DFT results

When a free-standing 1.13 nm thick (110) film of CoSi2 (Fm-3m) (6 atomic layers, 300 K, current along [001]) is calculated with RPBE on rescaled r2SCAN geometries (remark: not checked against measurements), the ballistic conductance per unit width at E − EF = -0.2 eV is 6.04 G₀/nm, the ballistic conductance per unit width at E − EF = -0.1 eV is 5.18 G₀/nm, the ballistic conductance per unit width at E − EF = +0.1 eV is 7.04 G₀/nm and the ballistic conductance per unit width at E − EF = +0.2 eV is 8.27 G₀/nm.
We ran r2SCAN on a random zinc-blende Al0.5In0.5As alloy and found that its a-axis lattice constant is 5.888 angstrom, its average Al-As nearest-neighbor distance is 2.477 angstrom and its average As-In nearest-neighbor distance is 2.628 angstrom.